V_O in a-In-Sn-Zn-O (In:Sn:Zn = 4:1:1), EF − E_CBM = 0, Δμ = 0 with respect to ½O₂ | DFT-HSE06 (remark: a learned potential made the glass; not checked against measurements) | formation energy spread (1σ) over sites at charge +2 0.63 eV
an O vacancy in amorphous In-Mg-Zn oxide (In:Mg:Zn = 3:1:2), Fermi level at the conduction band minimum, against ½O2 | DFT-r2SCAN (remark: a learned potential made the glass; not checked against measurements; some of its traps are shallow in r2SCAN, and may ionise in a larger cell) | formation energy spread (1σ) over sites at charge 0 0.46 eV
one H atom captured by and sitting in an O vacancy of amorphous SnO₂, Fermi level at the conduction-band minimum, relative to ½O₂ and ½H₂ | DD-PBE0 (remark: a learned potential made the glass; not checked against measurements; some of its traps are shallow in r2SCAN, and may ionise in a larger cell; at some sites another trap is over 1 eV lower) | formation energy spread (1σ) over sites at charge -1 0.87 eV
a-In-Ga-Zn-O (In:Ga:Zn = 1:1:4) containing an F_i defect, EF − E_CBM = 0, Δμ = 0 with respect to ½F₂ | DD-PBE0 (remark: a learned potential made the glass; not checked against measurements) | formation energy spread (1σ) over sites at charge -1 0.23 eV
an O vacancy in amorphous In-Ta oxide (In:Ta = 5:1), Fermi level at the conduction band minimum, against ½O2 | DFT-r2SCAN (remark: a learned potential made the glass; not checked against measurements; single trapped electrons weren't searched, and may be lower in hybrids) | formation energy spread (1σ) over sites at charge +2 0.79 eV
fluorine substituting for oxygen in amorphous indium zinc oxide with In:Zn = 1:5, Fermi level at the conduction-band minimum, relative to ½F₂ and ½O₂ | DD-PBE0 (remark: a learned potential made the glass; not checked against measurements) | formation energy spread (1σ) over sites at charge +1 0.43 eV
Cl_O in amorphous In-Ga-Zn-O (In:Ga:Zn = 1:4:1), Fermi level at the conduction-band minimum, relative to ½Cl₂ and ½O₂ | DFT-HSE06 (remark: a learned potential made the glass; not checked against measurements) | formation energy spread (1σ) over sites at charge +1 0.49 eV
vacant O site in amorphous Sn–Zn oxide (Sn:Zn = 1:1), EF − E_CBM = 0, Δμ = 0 with respect to ½O₂ | DFT-HSE06 (remark: a learned potential made the glass; not checked against measurements) | formation energy spread (1σ) over sites at charge +2 0.71 eV